DFT results

[HSE06+D3] SnPt2SSe5 in #156, (0001) biaxial strain, ε = -1.2%: strain normal to the (0001) plane = 2.118 %
[r2SCAN] Cr2FeCo9N3 in #164: density = 7.737 g/cm³, mean distance to the nearest neighbour = 2.022 Å, lattice constant a = 5.292 Å, lattice constant c = 6.480 Å, mean distance from the Cr site to its 12 nearest neighbours = 2.657 Å
[rSCAN] V2MoAl in #131, -1.5% [110] uniaxial strain, lateral dimensions fixed: density of states within about 0.2 eV of the Fermi level = 1.313 states/eV per atom
[vdW-DF-C09] Mg3Y2Co2 in C2/m: density of states within about 0.2 eV of the Fermi level = 0.774 states/eV per atom
[LDA] VAu in #221: calculated band gap = 0.00 eV
[PBEsol] Zn4SSe3 in #38: calculated smallest direct gap = 1.308 eV
[Hartree-Fock] MgVF5 in C2/c, on the lattice of MgInF5: net moment = 0.29 μB/atom
[MACE-MPA-0 (machine-learned potential)] MnPb2 in #140 (remark: not the ground state): shear modulus (Hill average) = 15.82 GPa, Young's modulus (Hill average) = 42.41 GPa, elastic constant C11 = 63.60 GPa, elastic constant C12 = 35.92 GPa, elastic constant C13 = 33.19 GPa, elastic constant C33 = 67.53 GPa